In2NiAg (F-43m, #216) by PET-OMat-S (machine-learned potential) (remark: doubtful: the cell is unstable against strain in DFT) → elastic constant C11 43.09 GPa, elastic constant C12 88.66 GPa, elastic constant C44 3.50 GPa
ordered CdS0.25Se0.25Te0.5 (Pm, #6) by rSCAN → density of states within about 0.2 eV of the Fermi level 0.164 states/eV per atom
3C-SiC (F-43m), -1.2% uniaxial strain along [001] by GFN1-xTB (tight binding) → lowest optical phonon at the zone centre (negative if imaginary) 690.5 cm⁻¹
BaPbO2 (Pma2, #28) by PW91 → calculated smallest direct gap 1.826 eV